{"compound": "CdI2-type silicon(IV) sulfide", "system": "carriers: electrons", "method": "a model fitted to full electron-phonon transport (PBEsol, on bands fitted to HSE06's)", "remark": "not converged", "best power factor with electrons, as a mean over directions, by a model fitted to full matrix elements [μW/(cm K²)]": 34}
{"compound": "α-gallium sesquioxide", "system": "carriers: electrons", "method": "a model fitted to full electron-phonon transport (PBEsol, on bands fitted to HSE06's)", "best power factor with electrons, as a mean over directions, by a model fitted to full matrix elements [μW/(cm K²)]": 5.8}
{"compound": "AlMg2CuSe4", "space_group": "I-42m", "method": "a model fitted to full electron-phonon transport (PBEsol, on bands fitted to HSE06's)", "best power factor with electrons, as a mean over directions, by a model fitted to full matrix elements [μW/(cm K²)]": 5.2}
{"compound": "stannite copper zinc silicon selenide", "system": "carriers: electrons", "method": "a model fitted to full electron-phonon transport (PBEsol, on bands fitted to HSE06's, with spin-orbit coupling)", "best power factor with electrons, as a mean over directions, by a model fitted to full matrix elements [μW/(cm K²)]": 12}
{"compound": "ordered Mg0.5Hg0.5O", "space_group": "R-3m", "system": "carriers: electrons", "method": "a model fitted to full electron-phonon transport (PBEsol, on bands fitted to HSE06's, with spin-orbit coupling)", "remark": "not converged", "best power factor with electrons, as a mean over directions, by a model fitted to full matrix elements [μW/(cm K²)]": 44}
{"compound": "RhGa3Zn2O8", "space_group": "R-3m", "system": "carriers: electrons", "method": "a model fitted to full electron-phonon transport (PBEsol, on bands fitted to HSE06's)", "best power factor with electrons, as a mean over directions, by a model fitted to full matrix elements [μW/(cm K²)]": 4.4}
{"compound": "TlHoTe2", "space_group": "R-3m", "method": "a model fitted to full electron-phonon transport (PBEsol, on bands fitted to HSE06's)", "best power factor with electrons, as a mean over directions, by a model fitted to full matrix elements [μW/(cm K²)]": 26}
{"compound": "Be2CuBS4", "space_group": "I-42m", "system": "carriers: electrons", "method": "a model fitted to full electron-phonon transport (PBEsol, on bands fitted to HSE06's, with spin-orbit coupling)", "best power factor with electrons, as a mean over directions, by a model fitted to full matrix elements [μW/(cm K²)]": 19}
{"compound": "GeBr2", "space_group": "P21/m", "system": "carriers: electrons", "method": "a model fitted to full electron-phonon transport (PBEsol, on bands fitted to HSE06's)", "best power factor with electrons, as a mean over directions, by a model fitted to full matrix elements [μW/(cm K²)]": 6.3}
{"compound": "BeZn3HgSe5", "space_group": "P1", "system": "carriers: electrons", "method": "a model fitted to full electron-phonon transport (PBEsol, on bands fitted to HSE06's)", "best power factor with electrons, as a mean over directions, by a model fitted to full matrix elements [μW/(cm K²)]": 5.5}
{"compound": "HoNaS2", "space_group": "R-3m", "system": "carriers: electrons", "method": "a model fitted to full electron-phonon transport (PBEsol, on bands fitted to HSE06's)", "best power factor with electrons, as a mean over directions, by a model fitted to full matrix elements [μW/(cm K²)]": 10}
{"compound": "ordered Ge0.125Si0.875C", "space_group": "P-4m2", "system": "carriers: electrons", "method": "a model fitted to full electron-phonon transport (PBEsol, on bands fitted to HSE06's)", "best power factor with electrons, as a mean over directions, by a model fitted to full matrix elements [μW/(cm K²)]": 110}
{"compound": "delafossite silver aluminium oxide", "space_group": "R-3m", "system": "carriers: electrons", "method": "a model fitted to full electron-phonon transport (PBEsol, on bands fitted to HSE06's)", "best power factor with electrons, as a mean over directions, by a model fitted to full matrix elements [μW/(cm K²)]": 8.3}
{"compound": "Mg3TeO6 (magnesium orthotellurate)", "space_group": "R3", "system": "carriers: electrons", "method": "a model fitted to full electron-phonon transport (PBEsol, on bands fitted to HSE06's)", "best power factor with electrons, as a mean over directions, by a model fitted to full matrix elements [μW/(cm K²)]": 4.0}
{"compound": "Ge3SiO8", "space_group": "Immm", "system": "carriers: electrons", "method": "a model fitted to full electron-phonon transport (PBEsol, on bands fitted to HSE06's)", "best power factor with electrons, as a mean over directions, by a model fitted to full matrix elements [μW/(cm K²)]": 6.6}
{"compound": "ordered Mg0.25Zn0.75Se", "space_group": "I-42m", "method": "a model fitted to full electron-phonon transport (PBEsol, on bands fitted to HSE06's)", "best power factor with electrons, as a mean over directions, by a model fitted to full matrix elements [μW/(cm K²)]": 4.8}
{"compound": "Ga2ZnSiSb4", "space_group": "I-42m", "system": "carriers: both", "method": "a model fitted to full electron-phonon transport (PBEsol, on bands fitted to HSE06's, with spin-orbit coupling)", "remark": "not converged", "best power factor with electrons, as a mean over directions, by a model fitted to full matrix elements [μW/(cm K²)]": 63}
{"compound": "1T-hafnium(IV) sulfide", "system": "carriers: electrons", "method": "a model fitted to full electron-phonon transport (PBEsol, on bands fitted to HSE06's)", "remark": "not converged", "best power factor with electrons, as a mean over directions, by a model fitted to full matrix elements [μW/(cm K²)]": 13}
{"compound": "MgHgSi2P4", "space_group": "I-4", "system": "carriers: both", "method": "a model fitted to full electron-phonon transport (PBEsol, on bands fitted to HSE06's, with spin-orbit coupling)", "best power factor with electrons, as a mean over directions, by a model fitted to full matrix elements [μW/(cm K²)]": 17}
{"compound": "BiAuBa2", "space_group": "Fm-3m", "system": "carriers: electrons", "method": "a model fitted to full electron-phonon transport (PBEsol, on bands fitted to HSE06's, with spin-orbit coupling)", "best power factor with electrons, as a mean over directions, by a model fitted to full matrix elements [μW/(cm K²)]": 92}
{"compound": "CaPo", "space_group": "Fm-3m", "system": "carriers: electrons", "method": "a model fitted to full electron-phonon transport (PBEsol, on bands fitted to HSE06's, with spin-orbit coupling)", "best power factor with electrons, as a mean over directions, by a model fitted to full matrix elements [μW/(cm K²)]": 14}
{"compound": "zinc blende Ge0.5Si0.5", "method": "a model fitted to full electron-phonon transport (PBEsol, on bands fitted to HSE06's)", "best power factor with electrons, as a mean over directions, by a model fitted to full matrix elements [μW/(cm K²)]": 82}
{"compound": "BaBi2O6", "space_group": "P-31m", "method": "a model fitted to full electron-phonon transport (PBEsol, on bands fitted to HSE06's)", "best power factor with electrons, as a mean over directions, by a model fitted to full matrix elements [μW/(cm K²)]": 2.1}
{"compound": "InTlF6", "space_group": "Pmn2_1", "system": "carriers: electrons", "method": "a model fitted to full electron-phonon transport (PBEsol, on bands fitted to HSE06's)", "best power factor with electrons, as a mean over directions, by a model fitted to full matrix elements [μW/(cm K²)]": 1.4}